Computed values

In2AlP2As (space group I-4m2) (at a pressure of 1 GPa) was studied in r²SCAN, where its relative volume variation equals -1.345 %. Hf2RhCu3 (space group P4mm) (at a pressure of 8 GPa) was studied in r²SCAN, where its relative volume variation equals -4.449 %. Within HSE, ordered ZnSe0.5Te0.5 (space group P3m1) (at a pressure of 2 GPa) is found to have a relative volume variation of -3.421 %. HfAg2 (space group P4/nmm) (at a pressure of 2.5 GPa) was studied in r²SCAN, where its relative volume variation equals -2.157 %. MgCd3S2Se2 (space group R3m) (at a pressure of 1.5 GPa) was studied in r²SCAN, where its relative volume variation equals -2.541 %. Within r²SCAN, InGaN2 (space group P-4m2) (at 5 GPa) is found to have a relative volume variation of -2.819 %. Si2GeSn (space group P3m1) (at 1.5 GPa) was studied in r²SCAN, where its relative volume variation equals -1.989 %. HfZrO4 (space group P-4m2) (at 2.5 GPa) was studied in r²SCAN, where its relative volume variation equals -1.250 %. GaAl2N3 (space group P-3m1) (at 4 GPa) was studied in r²SCAN, where its relative volume variation equals -1.446 %. ScInAl2N4 (space group P-4m2) (at a pressure of 5 GPa) was studied in r²SCAN, where its relative volume variation equals -2.686 %. Within HSE, Mg2AuGaSe4 (space group I-42m) (at a pressure of 4 GPa) is found to have a relative volume variation of -6.099 %. KRhF6 (space group R-3) (at a pressure of 5 GPa) was studied in r²SCAN, where its relative volume variation equals -13.47 %. Within r²SCAN, MoN2 (space group P63/mmc) (at 7.5 GPa) is found to have a relative volume variation of -2.108 %. Within r²SCAN, RbMgSbI6 (space group P312) (at a pressure of 8 GPa) is found to have a relative volume variation of -26.12 %. Within r²SCAN, Pb3SnS4 (space group R-3m) (at a pressure of 8 GPa) is found to have a relative volume variation of -10.52 %. Within HSE, LaAgCdSb2 (space group P3m1) (at a pressure of 3 GPa) is found to have a relative volume variation of -4.776 %. Mg2Pb2SnS5 (space group R3m) (at a pressure of 1 GPa) was studied in r²SCAN, where its relative volume variation equals -1.470 %. Within r²SCAN, TiSiC2 (space group P63mc) (at a pressure of 10 GPa) is found to have a relative volume variation of -4.761 %. Within GGA-PBEsol, Ba2Cu2CoO2S2 (space group I4/mmm) (at 9 GPa) is found to have a relative volume variation of -8.243 %. Within r²SCAN, Mo2Ag2Cu (space group I4mm) (at a pressure of 4 GPa) is found to have a relative volume variation of -2.112 %. Within HSE06+D3, GaSF (space group R3m) (at 4 GPa) is found to have a relative volume variation of -9.376 %. Within GGA-PBEsol, RbYS2 (space group R-3m) (at a pressure of 2 GPa) is found to have a relative volume variation of -3.846 %. Within r²SCAN, Cd2OS (space group P3m1) (at a pressure of 2 GPa) is found to have a relative volume variation of -2.480 %. Within r²SCAN, ZrIn2Ga (space group I4/mmm) (at a pressure of 1.5 GPa) is found to have a relative volume variation of -1.551 %. Within r²SCAN, Sr2RuGa (space group R3m) (at 1.5 GPa) is found to have a relative volume variation of -5.386 %. Within HSE, InBNP (space group P3m1) (at a pressure of 2.5 GPa) is found to have a relative volume variation of -1.663 %. In2Ga2S3Se (space group P3m1) (at 4.5 GPa) was studied in HSE06+D3, where its relative volume variation equals -11.07 %. Within r²SCAN, V2Sn (space group I4/mmm) (at a pressure of 6 GPa) is found to have a relative volume variation of -3.432 %. Within r²SCAN, InGaAlN3 (space group P3m1) (at a pressure of 2.5 GPa) is found to have a relative volume variation of -1.377 %. Within r²SCAN+D3(BJ), 2H-WSe2 (at a pressure of 1 GPa) is found to have a relative volume variation of -2.106 %. SiF4 (space group I-43m) (at a pressure of 8 GPa) was studied in r²SCAN+D3(BJ) (remark: doubtful), where its relative volume variation equals -23.87 %. ordered Mg0.5Zn0.5O (space group R3m) (at a pressure of 2 GPa) was studied in r²SCAN, where its relative volume variation equals -1.386 %.